First-principles data

r2SCAN+D4 run on CuAu-I Ga0.5Al0.5As, under uniaxial strain of +3% in the [100] direction finished: cell volume per atom = 22.9 Å³/atom